formula, space group, method, remark, formation energy [eV/atom]
MgTaCu4, F-43m, RPA@r2SCAN, -, 0.13
Li2TlAsI6, R-3, PBEsol, -, -0.87
Ta2MoWCo8, P-4m2, AM05, doubtful: it includes the strain energy of another functional's geometry, -0.13
NiCu4, I4/mmm, r2SCAN, -, 0.02
Cd2SO4, P2/c, rev-vdW-DF2, -, -1.27
Cd2SnMgO4, Imm2, r2SCAN, -, -1.41
Sc2S2Se, R-3m, PET-OMat-S+D3(BJ) (machine-learned potential), -, -1.88
Cr2HgN, Pmmn, HSE06, doubtful: it includes the strain energy of another functional's geometry, 0.08
Pb2HfO4, I4/mmm, r2SCAN, -, -2.29
In2Al2PAs3, P3m1, PBEsol, -, -0.31
Os5Ir, Amm2, TM, doubtful: it includes the strain energy of another functional's geometry, -0.01
Na2HI, P4/mmm, SCAN, -, -0.73